Computed values

## Pt<sub>3</sub>NiCo<sub>5</sub> (space group P31m)
PET-OMat-S (machine-learned potential) results
transverse speed of sound in a polycrystal: 2.707 km/s
elastic Debye temperature: 384.7 K

## InCu<sub>2</sub>BSe<sub>4</sub> (space group I-4)
r²SCAN results
transverse speed of sound in a polycrystal: 2.382 km/s
elastic Debye temperature: 289.3 K

## Sn<sub>2</sub>PdCu<sub>5</sub> (space group I4/mmm)
PET-OMAD-S (machine-learned potential) results
transverse speed of sound in a polycrystal: 1.895 km/s
elastic Debye temperature: 262.8 K

## SnZn<sub>2</sub>Te<sub>2</sub>Se<sub>2</sub> (space group P2)
GGA-PBEsol results
transverse speed of sound in a polycrystal: 1.879 km/s
elastic Debye temperature: 205.5 K

## Cd4Zn2Se3STe2 (space group C2)
MACE-MPA-0 (machine-learned potential) results
transverse speed of sound in a polycrystal: 1.736 km/s
elastic Debye temperature: 188.1 K

## ordered Cd<sub>0.8</sub>Zn<sub>0.2</sub>Te (space group Imm2)
GGA-PBEsol results
transverse speed of sound in a polycrystal: 1.636 km/s
elastic Debye temperature: 170.8 K

## FeMn3Al4 (space group P4/mmm)
GGA-PBEsol results
remark: doubtful: it relaxed to a cell whose proportions differ from the given one's by over 8%
transverse speed of sound in a polycrystal: 3.809 km/s
elastic Debye temperature: 548.5 K

## MoSnO<sub>4</sub> (space group I4<sub>1</sub>md)
GGA-PBEsol results
remark: not the ground state
transverse speed of sound in a polycrystal: 3.707 km/s
elastic Debye temperature: 543.5 K

## TiSn3O8 (space group C222)
PET-OMAD-S (machine-learned potential) results
transverse speed of sound in a polycrystal: 2.759 km/s
elastic Debye temperature: 392.3 K

## ZnHgMgSe<sub>3</sub> (space group Pmm2)
GGA-PBEsol results
transverse speed of sound in a polycrystal: 1.774 km/s
elastic Debye temperature: 201.4 K

## Ga3BP4 (space group P-4m2)
GGA-PBEsol results
transverse speed of sound in a polycrystal: 3.959 km/s
elastic Debye temperature: 501.2 K

## Hf6Al3CN2 (space group C2/m)
PET-OMat-S (machine-learned potential) results
transverse speed of sound in a polycrystal: 2.781 km/s
elastic Debye temperature: 364.2 K